Calculated properties

* In₃GaTe₄, two-dimensional structure, uniaxially strained by +1.5% along a shortest lattice vector: DFT (LDA) hole effective mass (harmonic mean over directions) 2.584 m_0
* rhombohedral Pb₂Zn₃STe₄ in #160: DFT (LDA) (remark: doubtful: the gap is so narrow that the bands may be inverted) hole effective mass (harmonic mean over directions) 0.312 m_0
* monoclinic C₄Se₆ in #14, at p = 1 GPa: rVV10 (remark: doubtful) hole effective mass (harmonic mean over directions) 1.826 m_0
* triclinic SiH₃F₂NOS in #2, at p = 0.5 GPa: HSE06+D3 (remark: doubtful) hole effective mass (harmonic mean over directions) 3.050 m_0
* InSH in Pm, -1% uniaxial strain along [001]: SCAN+rVV10 hole effective mass (harmonic mean over directions) 2.441 m_0
* cubic SiBr₄ in #217, at p = 0.5 GPa: DFT (LDA) hole effective mass (harmonic mean over directions) 1.546 m_0
* C6H6O7 in P212121, at 0.5 GPa: HSE06+D3(BJ) (remark: doubtful) hole effective mass (harmonic mean over directions) 7.009 m_0
* monoclinic HgBr₃ in #5: TASK hole effective mass (harmonic mean over directions) 2.044 m_0
* rhombohedral NaBiAg₂Cl₆ in #146, at p = 6 GPa: r²SCAN+rVV10 (remark: doubtful) hole effective mass (harmonic mean over directions) 3.829 m_0
* cubic Mg₂RuH₆ in #225: WC (remark: doubtful) hole effective mass (harmonic mean over directions) 7.744 m_0
* Sr2TeSe2 in I4/mmm: DFT (r2SCAN) hole effective mass (harmonic mean over directions) 0.593 m_0, optical transition energy (median) 4.328 eV
* monoclinic K₂AgAuS₂ in #12: DFT (LDA) hole effective mass (harmonic mean over directions) 0.791 m_0, G_VRH 11.79 GPa, Young's modulus E in the Hill approximation 30.81 GPa, Poisson's ratio (Voigt–Reuss–Hill average) 0.307, longitudinal wave velocity of the polycrystalline aggregate 2.889 km/s
* orthorhombic PbSnS₂ in #38, using the PbSnSe₂ cell parameters: rVV10 (remark: doubtful) hole effective mass (harmonic mean over directions) 0.372 m_0
* calcite-type InBO3 in R-3c, -2% uniaxial strain along [1-100]: DFT (LDA) hole effective mass (harmonic mean over directions) 1.378 m_0, energy relative to the unstrained structure 2.991 meV per atom, uniaxial tensile stress (negative in compression) -4.580 GPa
* Tl2HfBr5I in I4mm: DFT (LDA) hole effective mass (harmonic mean over directions) 0.767 m_0
* H3Se2 in P1, at 3 GPa: r²SCAN+D3(BJ) hole effective mass (harmonic mean over directions) 0.843 m_0
* RbMgCuTe2 in I-4m2: hybrid DFT (HSE06) (remark: doubtful) hole effective mass (harmonic mean over directions) 0.563 m_0
* monoclinic BAl₃As₂P₂ in #6: DFT (r2SCAN) (remark: doubtful) hole effective mass (harmonic mean over directions) 0.430 m_0
* monoclinic SrSc₂O₄ in #12: DFT (LDA) (remark: doubtful) hole effective mass (harmonic mean over directions) 3.073 m_0
* Pb2AlTaO6 in P4/mmm: MS2 hole effective mass (harmonic mean over directions) 0.453 m_0, optical transition energy (median) 6.053 eV
* triclinic C₂₈H₂₆Sn₂ in #2: GLLB-SC (remark: doubtful) hole effective mass (harmonic mean over directions) 5.125 m_0
* orthorhombic C₁₄H₈Se₂ in #61, at p = 2 GPa: rVV10 hole effective mass (harmonic mean over directions) 1.154 m_0
* rhombohedral InF₃ in #167, -3% (0001) biaxial strain, out-of-plane dimension fixed: DFT (LDA) (remark: doubtful) hole effective mass (harmonic mean over directions) 5.142 m_0
* monoclinic Na₄GaCl₅ in #12, +2% (001) biaxial strain, out-of-plane dimension fixed: DFT-PBEsol hole effective mass (harmonic mean over directions) 2.213 m_0, energy relative to the unstrained structure 2.577 meV per atom, average in-plane stress (σxx + σyy)/2 (tensile > 0) 1.117 GPa